DFT results

LDA gives BiO2 (space group C2/c) (+1% biaxial strain in the (001) plane) (remark: doubtful) a hole conductivity effective mass (directional harmonic mean) of 1.977 m₀. HSE06+D3(BJ) predicts that C17H22O5S (space group P1) (at 3 GPa) (remark: doubtful) has a hole conductivity effective mass (directional harmonic mean) of 3.956 m₀. revTPSS gives SrZrTi2O7 (space group C2) (on the lattice of CaZrTi2O7) a hole conductivity effective mass (directional harmonic mean) of 1.706 m₀. PBEsol predicts that LuScCu2O2Se2 (space group P4mm) (-3% uniaxial strain along [110]) has a hole conductivity effective mass (directional harmonic mean) of 0.467 m₀, a median optical transition energy of 4.775 eV, a strain energy E_s of 6.651 meV atom⁻¹ and an axial stress under uniaxial loading (tensile positive) of -4.786 GPa.